DFT results

Calculations on Sc8Zn2In [#12] with r2SCAN yield a ρλ along the worst axis of 47.8 ×10⁻¹⁶ Ω m² and a spin polarization of the current of -2 %.
Calculations on BaNi9P5 [#194] with r2SCAN yield a Fermi-level DOS projected onto Ba 5d orbitals (per eV per Ba atom) of 0.53, a Fermi-level DOS projected onto Ni 3d orbitals (per eV per Ni atom) of 0.59 and a Fermi-level DOS projected onto P 3p orbitals (per eV per P atom) of 0.36.
With r2SCAN, we obtain for MgSn [#12] a formation energy per atom of -0.07 eV/atom.
Calculations on Ra2PuO2(PO4)2 [#12] with r2SCAN yield an energy above hull (E_hull) of 0.0 meV atom⁻¹, an E_coh of 5.70 eV/atom, a mass per unit volume of 6.18 g/cc and an E_form (SOC) of -2.962 eV/atom.